DFT results

crystal; functional; remark; result
a-Co0.61Fe0.18Y0.08B0.13; r2SCAN; a learned potential made the glass; "material density 7.657 g/cc; average coordination number Z 12.0; mean bond length 2.546 Å; formation energy 0.00993 eV atom⁻¹"
non-crystalline Si0.5Y0.4Zr0.1O1.8; r2SCAN+rVV10; a learned potential made the glass; "material density 3.905 g/cc; E 96.0 GPa; average cation coordination 5.22; mean bond length 2.026 Å; formation energy -3.40 eV atom⁻¹"
amorphous Hf83Lu17 oxide; r2SCAN+rVV10; a learned potential made the glass; "material density 9.414 g/cc; E 145 GPa; average cation coordination 6.41; mean bond length 2.131 Å; formation energy -3.75 eV atom⁻¹"
non-crystalline Sb0.36Se0.37S0.27; r2SCAN+rVV10; a learned potential made the glass; "material density 4.655 g/cc; E 20.2 GPa; mean bond length 2.560 Å; formation energy -0.160 eV atom⁻¹"
non-crystalline hafnium scandium aluminum oxynitride (Sc/(Hf+Sc+Al) = 0.18, Al/(Hf+Sc+Al) = 0.12, N/(N+O) = 0.5); r2SCAN+rVV10; a learned potential made the glass; "material density 8.455 g/cc; E 162 GPa; average cation coordination 5.59; mean bond length 2.110 Å; formation energy -2.65 eV atom⁻¹"
non-crystalline silicon aluminum yttrium oxynitride (Al/(Si+Al+Y) = 0.29, Y/(Si+Al+Y) = 0.15, N/(N+O) = 0.18); r2SCAN with HSE06's shift; a learned potential made the glass; "calculated E_Tauc 5.42 eV; n(633 nm) 1.720"
non-crystalline C-Si-H (37 at.% Si and 6 at.% H, balance C, 2.506 g/cm3); r2SCAN+rVV10; a learned potential made the glass; "E 227 GPa; mean bond length 1.846 Å; formation energy 0.339 eV atom⁻¹; calculated pressure -5.3 GPa"
non-crystalline Hf0.59Nb0.23Ta0.18O2.205; r2SCAN; a learned potential made the glass; DC dielectric constant 18.9
non-crystalline N-H-B-Si (31 at.% H, 18 at.% B and 14 at.% Si, balance N, 2.515 g/cm3); r2SCAN; a learned potential made the glass; DC dielectric constant 7.14
non-crystalline Sn0.11Te0.44Se0.45; r2SCAN+rVV10; a learned potential made the glass; "material density 5.165 g/cc; E 17.2 GPa; average coordination number Z 2.37; mean bond length 2.641 Å; formation energy -0.0168 eV atom⁻¹"
non-crystalline La0.5Si0.37Al0.13O1.685; HSE06; a learned potential made the glass; calculated Eg (with band tails) 5.60 eV
amorphous Sb20Ge17S47Te16; r2SCAN; a learned potential made the glass; DC dielectric constant 13.0
non-crystalline Ge0.2Si0.05Te0.3S0.45; r2SCAN with HSE06's shift; "a learned potential made the glass; this method failed a lab check: Tauc gap, between like materials"; calculated E_Tauc 1.12 eV
non-crystalline Si0.36Te0.64; r2SCAN with HSE06's shift; "a learned potential made the glass; this method failed a lab check: Tauc gap, between like materials"; calculated E_Tauc 1.29 eV
non-crystalline Sb0.52Te0.09S0.39; r2SCAN; a learned potential made the glass; DC dielectric constant 31.1
non-crystalline Zn0.68In0.32O1.16; r2SCAN with HSE06's shift; a learned potential made the glass; n(633 nm) 2.167